Cs<sub>2</sub>SiTe<sub>2</sub>S in C2/m, monoclinic by r²SCAN+rVV10 → effective electron mass at 11° to the a* axis 0.84 m_0, m<sub>e</sub>* (11° from [001]) 2.0 m_0, electron mass parallel to the b-axis 2.4 m_0
Li3Tl3CdBr8 in R-3m by r²SCAN+rVV10 → in-plane (ab) electron effective mass 0.46 m_0, m<sub>e</sub>*[001] 0.37 m_0